Gd5Ga3 in P4/ncc by r²SCAN => first-neighbor distance r(Ga–Ga) 2.56 Å, NN Gd–Ga separation 3.06 Å